DFT (PBEsol) run on Zr2N2O (I4/mmm, No. 139) finished: C33 = 272.9 GPa, C44 = 17.67 GPa, Poisson's ratio (Hill) = 0.386, longitudinal wave speed c_L in a polycrystal = 6.967 km s⁻¹, polycrystalline shear wave velocity = 3.007 km s⁻¹, Debye temperature (elastic) = 389.4 K
DFT (PBEsol) run on NiPt3Cu8 (P-3m1, No. 164) finished: C33 = 324.2 GPa, C44 = 58.79 GPa, Poisson's ratio (Hill) = 0.331, longitudinal wave speed c_L in a polycrystal = 4.881 km s⁻¹, polycrystalline shear wave velocity = 2.454 km s⁻¹, Debye temperature (elastic) = 354.3 K
DFT (PBEsol) run on Pt5Cu4 (I4/mmm, No. 139) finished: C33 = 272.9 GPa, C44 = 94.29 GPa, Poisson's ratio (Hill) = 0.369, longitudinal wave speed c_L in a polycrystal = 4.377 km s⁻¹, polycrystalline shear wave velocity = 1.993 km s⁻¹, Debye temperature (elastic) = 280.5 K
DFT (PBEsol) run on ZrTi2NbN4 (R3m) finished: C33 = 480.9 GPa, C44 = 218.1 GPa, Poisson's ratio (Hill) = 0.255, longitudinal wave speed c_L in a polycrystal = 8.800 km s⁻¹, polycrystalline shear wave velocity = 5.050 km s⁻¹, Debye temperature (elastic) = 769.6 K